MACE-MPA-0 (machine-learned potential) predicts that ZrSn₃S₆Se₂ (space group Cm) has a formation enthalpy of -0.63 eV/atom.